Simulation summary

HSE06 on r2SCAN+rVV10 geometries gives rock salt AlN with Li on 4.17% of the cation sites and Ta on 4.17% of the cation sites (stress-free, one quasi-random Al44Li2Ta2N48 cell) (remark: not checked against measurements) a highest filled level relative to the wurtzite phase's (aligned at the anions) of 0.24 eV and a lowest empty level relative to the wurtzite phase's (aligned at the anions) of -0.47 eV.

HSE06 on r2SCAN+rVV10 geometries gives Be+Ge co-substituted rocksalt GaN (cation-site fractions: 8.33% Be, 8.33% Ge) (zero stress, one Ga₄₀Be₄Ge₄N₄₈ special quasirandom structure (SQS)) (remark: not checked against measurements) a highest filled level relative to the wurtzite phase's (aligned at the anions) of -0.08 eV and a lowest empty level relative to the wurtzite phase's (aligned at the anions) of -1.07 eV.

HSE06 on r2SCAN+rVV10 geometries predicts that layered hexagonal (held flat) AlN with Sr on 8.33% of the cation sites and Si on 8.33% of the cation sites (stress-free, one quasi-random Al40Sr4Si4N48 cell) (remark: not checked against measurements) has a highest filled level relative to the wurtzite phase's (aligned at the anions) of 0.41 eV and a lowest empty level relative to the wurtzite phase's (aligned at the anions) of 0.14 eV.